DFT results

When a Pd2Ir3Os2(0001) slab in R-3m is calculated with DFT-r2SCAN, the γ_surf is 1.52 J/m^2. When the (010) surface of Pd2AlGe in P21 is calculated with DFT-r2SCAN, the γ_surf is 0.99 J/m^2. We ran r2SCAN+rVV10 on a GaIr2Ta2Sb(110) slab in I-42d and found that its γ_surf is 2.59 J/m^2. We ran DFT-r2SCAN on a Pt6Ir2WNb3(001) slab in Amm2 and found that its γ_surf is 2.46 J/m^2. When a Si4O7S2(11-1) slab in C2 is calculated with DFT-r2SCAN, the γ_surf is 1.25 J/m^2. We ran DFT-r2SCAN on a CaSe(10-13) slab in P63/mmc and found that its γ_surf is 0.69 J/m^2. When an Al2AuRh(110) slab in Cmme is calculated with DFT-r2SCAN, the γ_surf is 1.36 J/m^2. When the (11-20) surface of Bi6IrO12 in R-3 is calculated with DFT-r2SCAN, the γ_surf is 0.30 J/m^2. We ran r2SCAN+U on the (0001) surface of Ca7ZnMn8Te8O48 in P312 (remark: may be polar) and found that its γ_surf is 1.73 J/m^2. We ran DFT-PBEsol on a Cu5KSi3(001) slab in Cmcm and found that its γ_surf is 0.87 J/m^2. When a ReNbB2(111) slab in Amm2 is calculated with DFT-r2SCAN, the γ_surf is 2.09 J/m^2. When a Ta6TlSe8(41-50) slab in P-6 is calculated with DFT-r2SCAN, the γ_surf is 0.77 J/m^2. When an AlGeSe(0001) slab in R-3m is calculated with r2SCAN+rVV10, the γ_surf is 0.12 J/m^2. When a chalcopyrite AlCuS2(102) slab is calculated with DFT-r2SCAN, the γ_surf is 0.71 J/m^2. When the (101) surface of MgPt3Sn5 in Imm2 is calculated with DFT-r2SCAN, the γ_surf is 0.74 J/m^2. We ran DFT (LDA) on a Pt2PdY(212) slab in P4/mmm and found that its γ_surf is 2.10 J/m^2. We ran r2SCAN+rVV10 on the (010) surface of Rh2Ge3Te3 in Pca21 and found that its γ_surf is 0.19 J/m^2. We ran DFT-r2SCAN on a Cr3N4(20-23) slab in P-6m2 and found that its γ_surf is 1.79 J/m^2. When a ZrCu2Sr2Se5(31-1) slab in C2/m is calculated with DFT-r2SCAN, the γ_surf is 0.38 J/m^2. We ran DFT-r2SCAN on a Mo2La2O9(100) slab in P1 and found that its γ_surf is 0.60 J/m^2. We ran DFT-r2SCAN on a Be3PbO4(0001) slab in P-62c and found that its γ_surf is 0.53 J/m^2. We ran DFT-r2SCAN on a Cd7Mg8AgTe16(110) slab in P1 and found that its γ_surf is 0.29 J/m^2. When a LaCa3Sb3(0001) slab in R-3 is calculated with r2SCAN+rVV10, the γ_surf is 0.49 J/m^2. When an Al4Cu9Sr(100) slab in I4/mcm is calculated with DFT-r2SCAN, the γ_surf is 1.52 J/m^2.